DFT results

According to rev-vdW-DF2, Ge2InScTe5 (space group P3m1) (at the lattice parameters of ScGe2BiTe5) has a calculated band-gap energy of 0.00 eV.
At the MVS level, AgPSe (space group Pnma) shows a calculated band-gap energy of 0.00 eV.
According to HSE06, Zr2GeP3 (space group P-4m2) (on the lattice of Zr2GeAs3) has a calculated band-gap energy of 0.00 eV.
According to HSE06, pyrochlore Lu2O7Pt2 has a calculated band-gap energy of 3.30 eV.
According to GW (G0W0@PBEsol), ordered Mg0.5Zn0.5Se (space group R3m) ((10-10) biaxial strain, ε = +2.4%) has a calculated band-gap energy of 2.43 eV.
According to PBEsol, FePd9Ti2 (space group P4/mmm) (applied [001]–[100] shear of +3%) has a calculated band-gap energy of 0.00 eV.
At the WC level, boron oxide-I (uniaxial [0001] strain of -1.5%) shows a calculated band-gap energy of 6.41 eV. Experiment gives unstrained B2O3 (α, hexagonal, P3121) a band gap of 9.0 eV.
According to GW (G0W0@r2SCAN), C7H7NO3S (space group P-1) (external pressure of 6 GPa) has a calculated band-gap energy of 3.61 eV.
According to HSE06, Ir2Sc3Zn (space group P4/mmm) has a calculated band-gap energy of 0.00 eV.
According to GW (G0W0@PBE), AlBN2 (space group P3m1) ((0001) biaxial strain, ε = +0.75%) has a calculated band-gap energy of 5.67 eV.
According to MN12-SX, C4H8N3O4P (space group P1) (external pressure of 3 GPa) has a calculated band-gap energy of 4.55 eV.
At the GW (G0W0@r2SCAN) level, AuH2Li (space group R-3m) shows a calculated band-gap energy of 0.92 eV.
At the HSE06+D3 level, LuI3 (lutetium iodide) (space group P6_3/m) shows a calculated band-gap energy of 3.34 eV. When LuI3 (R-3) is measured, the band gap is 4.2 eV.
According to mBJ, Al2InN4Y (space group P3m1) ((0001) biaxial strain, ε = +3%) has a calculated band-gap energy of 2.36 eV.
According to r2SCAN, TiRu6Si5 (space group Cmmm) (+0.5% uniaxial strain along [010]) has a calculated band-gap energy of 0.00 eV.
At the GW (G0W0@HSE06) level, CFSr (space group C2/m) shows a calculated band-gap energy of 6.65 eV.